At the r²SCAN level, Ti₃Ta₃Ge₄ (space group Amm2) shows a computed band gap with spin-orbit coupling of 0.00 eV. At the r2SCAN+rVV10 level, C₇H₇Cl₅Ru (space group P1̄) shows an electrons per atom (filled shells, Ru 4d) of 6.6, a band centre from the valence band top (filled shells, Ru 4d) of -1.74 eV, an electrons per atom (filled shells, C 2p) of 3.0, an electrons per atom (filled shells, H 1s) of 0.7, a band centre from the valence band top (filled shells, H 1s) of -6.79 eV and an electrons per atom (filled shells, Cl 3p) of 5.2. At the r2SCAN+U+rVV10 shifted to the HSE06 gap level, MnAl₂I₂Br₆ (space group C2/m) shows an onset of direct absorption at 1 per μm of 4.46 eV, a computed onset above band gap of 0.09 eV, an onset of direct absorption at 10 per μm of 5.21 eV, a direct absorption at 589 nm of 0.00 per μm and an efficiency of an ideal solar cell 0.5 μm thick by direct absorption of 0.0 %. At the r2SCAN+rVV10 level, La₃YSe₄ (space group Cmmm) shows a field gradient Vzz (Y) of 0.34 ×10²¹ V/m² and a field gradient's asymmetry (Y) of 0.38.